{"formula": "InGaZnO4 (amorphous)", "case": "O atom (bonded to 1 In, 1 Ga and 1 Zn; 2.93 Å from the defect) at interstitial H (charge -1; as a hydroxyl; nearest metals Zn at 2.6 Å, Zn at 2.7 Å, In at 2.7 Å, Ga at 3.1 Å and Ga at 3.3 Å)", "xc": "HSE06 on r2SCAN geometries", "remark": "such values missed their lab check; a learned potential made the glass; metals trap two of the electrons, and in HSE06 such forms are almost never as stable as charge +1; includes a lasting rearrangement of the glass", "¹⁷O quadrupole coupling constant (C_Q) [MHz]": 4.58}